DFT results

Crystal; Space group; Case; Theory; Remark; Result
a Si dangling bond (backed by three N) near the interface of Si3N4 on the polar faces of GaN; -; 5.1 Å into the amorphous Si3N4 from interface 2, the N face, (000-1), of GaN against Si3N4, total charge 0, reaction: among the atoms of Si-H + NH3, a step that breaks Si-H, Si-H and N-H and forms Si-H, Si-H and H-N; r2SCAN+rVV10 + transition-state theory with a kT/h prefactor; "one path at one site in one model; a more direct path may be much lower; not checked against measurements"; "log10 of the zero-point-corrected forward rate per second (at 125 °C) -9.6; log10 of the zero-point-corrected forward rate per second (at 400 °C) -0.2; log10 of the zero-point-corrected reverse rate per second (at 125 °C) -9.6; log10 of the zero-point-corrected reverse rate per second (at 400 °C) -0.2"
SiCl4 adsorbed on the clean m-ZrO2(-111) surface; -; coverage 0.75 per nm², reacted: split into SiCl3 (on O and Zr) and Cl (on Zr), 1 Si-Cl bond opened; ωB97M-V//r2SCAN+rVV10; "not checked against measurements; other products may be lower"; reactive adsorption energy from the gas (negative if exothermic) -3.13 eV
gas-phase dissociative ionization e⁻ + Si(OH)(OMe)3 → Si(OH)(OMe)2⁺ + OCH3 + 2 e⁻; -; -; PBE0-D3(BJ)//ωB97X-D3(BJ); not checked against measurements; thermochemical threshold energy at 0 K 11.37 eV
clean (111) surface of copper; -; "reaction C5H9O2* + H2O → tBuCOOH + OH* at a full inhibitor layer of pivalic acid (bound by tBuCOOH → C5H9O2* + ½ H2; 3.4 per nm²), 1.48 nm² supercell, gas pressure 10 Pa"; transition-state theory on rev-vdW-DF2//r2SCAN+rVV10; "r2SCAN+rVV10 missed its lab check on layers' densities and losses; a higher saddle may lie on the way"; "Arrhenius activation energy of the reaction from the adsorbed state (250 °C) 0.63 eV; log10 of the rate constant of the reaction from the adsorbed state in s⁻¹ (250 °C) 7.7; log10 of the reaction probability per collision (250 °C) -3.1"
aqueous cleavage of the Si-As bond of SiH2(OH)-AsH2 (a cluster model of arsenic-doped silicon) by F⁻; -; 3 extra explicit H2O, [etchant] = 1 M, associative pathway; ωB97M-V/SMD//B3LYP-D4; "this method missed its lab check; the change with temperature is unreliable"; "Gibbs energy barrier at 80 °C (largest rise from the reactants or any minimum reached first) 54.3 kJ/mol; log10 of the Eyring rate per bond in s⁻¹ (80 °C, 1 mol/L of etchant) 4.8"
isolated neutral Te–Ir atom pair; -; lowest state found, V(r)/(Z_1Z_2e²/4πε_0r); scalar-relativistic r2SCAN; "not checked against measurements; lacks spin-orbit coupling, which matters here"; "screening function (1.2 Å apart) 0.00274; screening function (1.3 Å apart) 0.00190; screening function (1.4 Å apart) 0.00129; screening function (1.5 Å apart) 0.000842; screening function (1.6 Å apart) 0.000524; screening function (1.8 Å apart) 0.000142"
amorphous InGaZnO4 of low density (5.53 g/cm³); -; "In atom (bonded to 6 O; 2.82 Å from the defect) at interstitial H (charge -1; as a hydroxyl; nearest metals Ga at 2.3 Å, Zn at 2.6 Å, In at 2.8 Å, In at 2.8 Å and Zn at 2.9 Å)"; DFT (r2SCAN); "such values missed their lab check, which had only other elements; a learned potential made the glass; it may ionize in a larger cell; metals trap two of the electrons, and in HSE06 such forms are almost never as stable as charge +1; includes a lasting rearrangement of the glass"; "quadrupole coupling C_Q of ¹¹⁵In -155 MHz; field-gradient asymmetry η 0.59"
Σ5 (210)[001] symmetric tilt grain boundary in β-Sn; -; -; DFT (r2SCAN); r2SCAN puts another bulk phase lower; radius of the largest interstitial hole, to the nearest nucleus 2.54 Å
interstitial H at the (112)[1-10] symmetric tilt grain boundary in C11b MoSi2; -; number of solute atoms per unit GB area = 4.89 nm⁻²; LAK + Landauer transport; "the same calculation in r2SCAN missed its lab check on pure metals' clean boundaries; the functionals differ widely on the added resistance; may not be converged; sensitive to the cell, as the crystal has few channels"; "specific resistance added to the clean boundary's -0.4 fΩ m²; specific resistance 16.0 fΩ m²; mean electron reflection probability 65.1 %; Landauer conductance per area 0.04064 ×10¹⁵ S/m²"
substitutional N on the O site in amorphous Ga-Zn-O (Ga:Zn = 5:1); -; O site, d(Ga–O) = 1.81, 1.87, 1.96 Å in the defect-free cell, EF = E_CBM, chemical potentials from ½N2 and ½O2; DFT (r2SCAN); "a learned potential made the glass; not checked against measurements, and a related check on crystals missed; a single hole may be bound too weakly; one site in one model"; formation energy (charge 0) 4.67 eV
SF4 adsorbed on Ru(0001)-(2×2)-O with 0.25 ML O in hcp hollows; -; intact molecule, surface coverage 0.99 nm^-2; r2SCAN+rVV10; "at best metastable, as a reacted form is lower in r2SCAN+rVV10; a bond of the surface opens"; "net Bader charge on the adsorbate -0.64 e; work function change on adsorption 0.60 eV"
clean (-111)-oriented slab of monoclinic HfO2; -; reaction Hf* + WF6(g) → [1 W in Hf's place, with 2 F adsorbed]* + HfF4(g) at a top Hf atom (originally bonded to 6 O), cell area 1.31 nm²; ωB97M-V//r2SCAN+rVV10; not checked against measurements; reaction energy of the conversion -1.49 eV
the reactant complex of the gas-phase oxidative addition RhCl(PF3)2 + CH3OH → RhH(CH3O)Cl(PF3)2; -; singlet; ωB97X-D3(BJ); -; "O-H distance (bond that the reaction breaks) 0.98 Å; O-H Mayer bond order (bond that the reaction breaks) 0.91; Rh-O distance (bond that the reaction forms) 2.16 Å; Rh-O Mayer bond order (bond that the reaction forms) 0.33; Rh-H distance (bond that the reaction forms) 2.46 Å; Rh-H Mayer bond order (bond that the reaction forms) 0.00"
Co(PF3)3(a) → Co(PF3)2(a) + PF3(a), CoSi(100), Co/Si termination; -; -; RPBE//rev-vdW-DF2; no saddle, as the path falls straight to the products; energy of the proposed path's top above the adsorbed reactant 0.00 eV
Pca2₁ ZrO2 with 25% Sn on the cation sites; -; unstressed, a single quasi-random Zr24Sn8O64 supercell, uniform P reversal in which polar and spacer layers trade places; DFT (LDA); not checked against measurements; "energy of the reversed state relative to the start, with the dopants left in place 0.3 meV per formula unit; spontaneous polarization (half the charge switched along c) 46.9 μC/cm²"
Sn–O bond cleavage in Sn(OH)3-OSn(OH)3 (a cluster model of SnO2) by OH⁻ in aqueous solution; -; extra explicit H2O: 3, etchant: 1 mol/L, reaction type: hydrolysis; ωB97M-V/C-PCM//B3LYP-D4; "this method missed its lab check; the change with temperature is unreliable; the metal has fewer neighbors than in many solids, so may react far more easily than its film; the metal may hold too few waters; ωB97M-V's barriers on metals are below measured ones; forms with a further bridge, which can be much lower, were left out"; log10 of the Eyring rate per bond in s⁻¹ (80 °C, 1 mol/L of etchant) 6.1
gaseous CuHF; -; name: fluorohydridocopper; CCSD(T)//ωB97X-D3(BJ); not checked against measurements; "vertical ionization energy 12.31 eV; adiabatic ionization energy (the cation is rearranged) 7.00 eV; vertical electron affinity 3.07 eV; adiabatic electron affinity 3.08 eV; anion vertical detachment energy 3.22 eV"
bond cleavage in NH3* yielding NH2* and H* on the (111) facet of Ir after preadsorption of 1.9 C5H4Et per nm²; -; A = 1.61 nm²; RPBE//rev-vdW-DF2; the clean surface's cell may differ in width; energy of the transition state less that on the clean surface, both relative to the gas 0.55 eV
gaseous WCl5(SMe); -; name: pentachloro(methanethiolato)tungsten; ωB97M-V//ωB97X-D3(BJ); not checked against measurements; "vertical ionization energy 9.55 eV; adiabatic ionization energy (the cation is rearranged) 8.36 eV"
Si(100)-(2×1), with one H on each dimer atom; -; "C atom (in C5H9O2; bonded to H and 2 C) of reacted acetylacetone (enol) (turned into C5H9O2 (with H from the slab, on Si)), coverage 0.85 per nm²"; HSE06 ΔSCF on r2SCAN+rVV10 geometries; other products may be lower; core-level C 1s binding energy (from the vacuum level of the adsorbate-free surface, calibrated to one measured line) 288.36 eV
a-InGaZnO (In:Ga:Zn = 2:1:2); -; "O vacancy (charge +1; the missing O was bonded to 1 In and 2 Ga; nearest metals Ga at 1.7 Å, Ga at 1.9 Å, In at 2.6 Å, Ga at 3.1 Å and Zn at 3.4 Å)"; DFT (r2SCAN); "not checked against measurements; a learned potential made the glass; this form is never the stable one in HSE06"; "standard deviation of the whole ESR pattern from In, Ga and H hyperfine splittings 55.6 mT; standard deviation of the whole ESR pattern from In, Ga and H hyperfine splittings (without the nucleus that adds most) 34.2 mT; participation ratio of the spin (as a share of a cell of about 160 atoms) 0.056"
H_i defect in amorphous In-Ga-Zn oxide, cation ratio In:Ga:Zn = 4:2:3; -; total charge -1, r(H–In)₁ = 1.77 Å, r(H–In)₂ = 2.18 Å, r(H···O) = 2.38 Å to the nearest O; DFT (r2SCAN); "a learned potential made the glass; this method's wavenumbers just missed their lab check"; "highest harmonic wavenumber of H 1558 cm-1; Bader charge of H -0.43 e"
(La_Hf, V_O) defect pair at the 180° domain wall parallel to (100) in the polar orthorhombic Pca2₁ phase of Hf0.5Zr0.5O2; -; tetragonal mode changes sign, polar-layer registry maintained, [001] cation ordering in alternating layers, defect charge +1, coordinates (0, 0, 0) and (0.25, -0.25, 0.25) referred to the paraelectric parent cell, 3-fold coordinated oxygen position, one complex in 51 Å² of wall; LDA on r2SCAN+rVV10 geometries; "not checked against measurements; the defect changes its form as the wall passes; the defect's form is only metastable; uncorrected for its images' field, which can attract the wall"; size of its energy difference between the two domains 0.009 eV
single manganese adatom on a bare AlN(10-10) surface; -; -; DFT-PBEsol; the same calculation in r2SCAN+rVV10 missed its lab check on barriers; "hopping diffusion barrier in the easiest direction 0.324 eV; hopping diffusion barrier in the second easiest direction 1.424 eV"
Si0.5Ge0.5(001)-(2×1) with H background coverage around the reaction site; -; reaction SiH2Cl2(g) → SiH2Cl* + Cl* (dissociative adsorption) at the two atoms of one dimer (bare Si and bare Si), surface supercell of 2.46 nm²; ωB97M-V//r2SCAN+rVV10; "r2SCAN+rVV10 missed its lab check on barriers; one random arrangement of the alloy"; "activation barrier (from the adsorbed state) 0.12 eV; transition-state energy (relative to the separated reactants) -0.39 eV; reverse barrier 2.10 eV; overall barrier (largest rise from any state to a later one) 0.12 eV"
isolated neutral Rb–Y atom pair; -; lowest unrestricted SCF solution located; scalar-relativistic r2SCAN; -; "net number of unpaired spins (0.35 Å apart) 0.00; net number of unpaired spins (0.4 Å apart) 0.00; net number of unpaired spins (0.45 Å apart) 0.00; net number of unpaired spins (0.5 Å apart) 2; net number of unpaired spins (0.6 Å apart) 0.00; net number of unpaired spins (0.7 Å apart) 0.00"
gas-phase reaction Ir(MeCp)(CO)2 + NH3 → Ir(NH2)(CO)2 + MeCpH; -; -; ωB97M(2)//PBE0-D3(BJ); "not checked against measurements; the saddle lies below the separated products; the barrier from the reactants' complex may be much higher"; activation enthalpy at 298 K (one step, from separated reactants) 126.9 kJ/mol
LuCuSn; P6_3mc; after r2SCAN structural relaxation; r2SCAN + SOC; -; "ballistic conductance per area (across the (0001) plane) 0.0854 ×10¹⁵ S/m²; ballistic conductance per area (across the (10-10) plane) 0.145 ×10¹⁵ S/m²; ballistic conductance per area (across the (11-20) plane) 0.149 ×10¹⁵ S/m²; ballistic conductance per area (across the (10-11) plane) 0.135 ×10¹⁵ S/m²"
carbon adatom on free-standing monolayer hexagonal BN; -; -; dielectric-dependent range-separated hybrid r2SCAN; such values missed their lab check; "transition level above valence band (+1/0) 1.92 eV; transition level relative to the vacuum level (+1/0) -5.92 eV; transition level above valence band (0/-1) 4.70 eV; transition level relative to the vacuum level (0/-1) -3.14 eV; transition level above valence band (-1/-2) 6.98 eV; transition level relative to the vacuum level (-1/-2) -0.87 eV"
cubic boron arsenide; -; P_{i}, -1 charge state, excluding phonon scattering by free carriers; PBEsol (partly with r2SCAN force constants) + T-matrix and Boltzmann transport; "the same calculation in r2SCAN missed its lab check on dopants that give free carriers; from a small supercell, whose images affect the defect strongly"; "threshold defect concentration (lowering the lattice thermal conductivity at 300 K by 10%) 4.3e+17 cm⁻³; threshold defect concentration (lowering the lattice thermal conductivity at 300 K by 50%) 4.5e+18 cm⁻³"
gaseous AlMe2(OSiH3)⁻; -; doublet, anion of: dimethyl(siloxo)aluminium; ωB97X-D3(BJ); -; "Al-C distance (center to ligand) 2.005 Å; Al-O distance 1.786 Å; C-Al-C angle 112 degrees; C-Al-O angle 108 degrees"
C at the Ru(0001)/Ta-terminated WC-type TaN(0001) coincidence interface; -; most stable interstitial configuration, interfacial area of 1.01 nm² per solute, 16:13 surface-cell matching, rotated 13.9°, strains of 2.2% and 2.2% applied to TaN; DFT (r2SCAN); "not checked against measurements; an idealized interface, with no sites tried inside the TaN"; segregation energy from an interstitial site in bulk Ru (negative if bound) -2.35 eV